Computed values

Q: What does RPBE//rev-vdW-DF2 give for TaNF2_ad on N-term. ε-TaN(10-11) (remark: the same calculation in rev-vdW-DF2 missed its lab check)?
A: The formation energy (reference phases: Ta(s), HF(g), NH3(g), H2(g)) is -4.35 eV.

Task: estimate the ωB97M-V//ωB97X-D3(BJ) result for the gas-phase dissociation InH2(OH2) → InH(OH2) + H (remark: not checked against measurements).
Answer: bond cleavage energy at 0 K 1.54 eV